Simulation summary

amorphous indium gallium zinc oxide with an atomic ratio of In:Ga:Zn = 1:1:4, In atom (bonded to 5 O at 2.12 to 2.20 Å), melt-quench model no. 1, without defects | r2SCAN with semicore states (remark: such values missed their lab check, which had only other elements; a learned potential made the glass) | ¹¹⁵In nuclear quadrupole coupling constant (C_Q): 240 MHz
amorphous In-Ga-Zn oxide (In:Ga:Zn = 4:2:3), In atom (bonded to 6 O at 2.02 to 2.39 Å), defect-free, quenched sample 4 | LAK on r2SCAN geometries (remark: such values missed their lab check, which had only other elements; a learned potential made the glass) | ¹¹⁵In nuclear quadrupole coupling constant (C_Q): 197 MHz
amorphous InGaO_x (In/Ga = 3/1), In atom (bonded to 6 O; 3.46 Å from the defect) at interstitial H (charge -1; as H on metal; nearest metals In at 1.8 Å, In at 2.1 Å, In at 3.1 Å, In at 3.5 Å and In at 3.7 Å) | LAK on r2SCAN geometries (remark: such values missed their lab check, which had only other elements; a learned potential made the glass; usually not the lowest form at this charge) | ¹¹⁵In nuclear quadrupole coupling constant (C_Q): -223 MHz
amorphous InZnO_x (In/Zn = 1/2), In atom (bonded to 5 O and 1 H; to 5 O without the defect; 1.96 Å from the defect) at interstitial H (charge -1; as H on metal; nearest metals Zn at 1.6 Å, In at 2.0 Å, Zn at 2.3 Å, Zn at 2.8 Å and In at 3.3 Å) | LAK on r2SCAN geometries (remark: such values missed their lab check, which had only other elements; a learned potential made the glass; usually not the lowest form at this charge) | ¹¹⁵In nuclear quadrupole coupling constant (C_Q): 154 MHz